First-principles data

Q: What does transition-state theory on PBEsol with r2SCAN+rVV10's prefactor give for isolated Pt_ad on Cu(111) (biaxial tension, ε = 1.5%) (remark: not checked against measurements; only a scale, as the barrier is under 3 kT)?
A: The hop frequency per pathway in the easiest direction at 25 °C is 2e+11 s⁻¹, the hop frequency per pathway in the easiest direction at 100 °C is 3.1e+11 s⁻¹, the hop frequency per pathway in the easiest direction at 250 °C is 5.3e+11 s⁻¹ and the hop frequency per pathway in the easiest direction at 400 °C is 7.1e+11 s⁻¹.